{"formula": "TaNi2Si2", "sg": "I4/mmm", "xc": "PBEsol+DMFT", "largest lasting moment of a d shell in the paramagnet [μB]": 0.029, "largest instantaneous moment of a d shell [μB]": 0.944, "mass enhancement of the quasiparticles": 1.103}
{"formula": "tetragonal BaGaGeF", "sg": "P4/nmm", "xc": "PBEsol", "volume [Å³/atom]": 21}
{"formula": "cubic Nb6RuIr", "sg": "Pm-3", "xc": "r²SCAN", "longitudinal speed of sound in a polycrystal [km/s]": 5.927, "transverse speed of sound in a polycrystal [km/s]": 3.127, "elastic Debye temperature [K]": 404.7}
{"formula": "tetragonal InMnSn", "sg": "P4/nmm", "xc": "LDA", "volume [Å³/atom]": 19}
{"formula": "tetragonal Cs2MgI2Cl2", "sg": "I4/mmm", "case": "uniaxial strain ∥ [100]: -2.25%, transverse dimensions constant", "xc": "PET-MAD-S 1.6 (machine-learned potential)", "energy relative to the unstrained cell [meV/atom]": 1.987, "uniaxial stress, positive in tension [GPa]": -0.789}
{"formula": "cubic Mn2CoGe", "sg": "F-43m", "case": "-2% equibiaxial strain in (001)", "xc": "PET-OMat-S (machine-learned potential)", "energy relative to the unstrained cell [meV/atom]": 7.225, "mean in-plane stress, positive in tension [GPa]": -4.773}
{"formula": "rhombohedral ordered Sn0.6Si0.3Ge0.1", "sg": "R3m", "case": "pressure: 6 GPa", "xc": "HSE06", "volume [Å³/atom]": 27}
{"formula": "tetragonal K2LiScI2Br4", "sg": "I4/m", "case": "+1.5% equibiaxial strain in (110)", "xc": "r²SCAN", "static permittivity": 15}
{"formula": "tetragonal ordered Zr0.5Ti0.5Al3", "sg": "P4/mmm", "xc": "AM05", "remark": "doubtful", "density of states within about 0.2 eV of the Fermi level [states/eV per atom]": 0.557}
{"formula": "TaWTi2S8", "sg": "P3m1", "xc": "HSE06+D3(BJ)", "calculated band gap [eV]": 0.0}
{"formula": "cubic Rb2AgIrF6", "sg": "Fm-3m", "xc": "rev-vdW-DF2", "volume [Å³/atom]": 17}
{"formula": "monoclinic Mo2WRu3Ni6", "sg": "C2/m", "xc": "r²SCAN", "shortest distance from Ru to its first shell of neighbours [Å]": 2.558, "longest distance from Ru to its first shell of neighbours [Å]": 2.623}
{"formula": "hexagonal BaAuSn", "sg": "P6_3/mmc", "xc": "PBEsol", "density of states within about 0.2 eV of the Fermi level [states/eV per atom]": 1.089, "shear modulus (Hill average) [GPa]": 16.08, "Young's modulus (Hill average) [GPa]": 43.29, "elastic constant C11 [GPa]": 89.95, "elastic constant C12 [GPa]": 57.81, "elastic constant C13 [GPa]": 32.69}
{"formula": "trigonal Ti2Ta4CN5", "sg": "P3m1", "xc": "LAK", "remark": "doubtful: it includes the strain energy of another functional's geometry", "energy of formation [eV/atom]": -1.1}
{"formula": "2H-GaS", "case": "[11-20] axis strained uniaxially by +3%", "measured": "unstrained GaS (β, P63/mmc): highest zone-centre phonon 360.7 cm⁻¹ (298 K, A1g mode, Raman)", "xc": "r²SCAN+D3(BJ)", "remark": "without LO-TO splitting", "top optical phonon [cm-1]": 360}
{"formula": "tetragonal Sr4MgS5", "sg": "I4/mmm", "xc": "r²SCAN", "energy of formation [eV/atom]": -2.2}